At the LDA level, wurtzite GaN co-doped with Ca (4.17% of cation sites) and Sn (4.17% of cation sites) (0 GPa, Ga₄₄Ca₂Sn₂N₄₈ quasirandom supercell, single configuration) (remark: not checked against measurements) shows a thickness coupling coefficient kt² of 2.2 %. At the LDA level, wurtzite GaN with Be on 25% of the cation sites and Zr on 25% of the cation sites (stress-free, one quasi-random Ga24Be12Zr12N48 cell) (remark: not checked against measurements) shows a thickness coupling coefficient kt² of 5.8 %. At the PBEsol level, wurtzite AlN with In on 8.33% of the cation sites and Gd on 8.33% of the cation sites (stress-free, one quasi-random Al40In4Gd4N48 cell) (remark: the same calculation in r2SCAN+rVV10 missed its lab check) shows a thickness coupling coefficient kt² of 7.3 %. According to LDA, wurtzite AlN co-doped with Ga (4.17% of cation sites) and Gd (4.17% of cation sites) (0 GPa, Al₄₄Ga₂Gd₂N₄₈ quasirandom supercell, single configuration) (remark: the same calculation in r2SCAN+rVV10 missed its lab check) has a thickness coupling coefficient kt² of 7.9 %. According to r2SCAN, Zn₀.₆₇Mg₀.₃₃O (wurtzite), In content 4.17% of cation sites, compensating cation vacancies 2.08% of cation sites (0 GPa, Zn₂₉Mg₁₆In₂O₄₈ quasirandom supercell, single configuration) (remark: not checked against measurements; functionals disagree widely) has a thickness coupling coefficient kt² of 19.7 %.